DFT results

PbZrO3 (space group Pbam) by r²SCAN -> density 8.00 g/cm³, energy above competing phases 34 meV/atom, cohesive energy 6.12 eV/atom; vs experiment: density = 8.3 g/cm³
ScNbB2 (space group Amm2) by r²SCAN -> density 5.40 g/cm³, energy above competing phases 114 meV/atom, cohesive energy 6.37 eV/atom, states at Fermi level 0.50 per eV per atom